Computed values

Sr2Co2O5 [Ima2]
functional: HSE06+D3
bulk modulus B: 123 GPa

CDP (CsH$_2$PO$_4$) [P2$_1$/m]
functional: PBE+D3, Reuss's bound, as under hydrostatic pressure
bulk modulus B: 22 GPa